{"compound": "freestanding HfO₂ membrane with (100) faces and 6 cation layers, derived from the polar oIII polymorph (Pca2_1)", "system": "polar axis along c, 1×2 supercell, clean surfaces, 1 Mg substituting for Hf in the second cation layer, 1 O vacancy, both per 51 Å² supercell", "method": "LDA on r²SCAN+rVV10 geometries", "remark": "not checked against measurements", "Mg dopant solution energy vs. rock-salt MgO taken in and monoclinic HfO₂ expelled [eV per Mg]": 0.799, "Δ(E_vac,near − E_vac,far) on doping (faces near to and far from the dopants) [eV]": 0.17}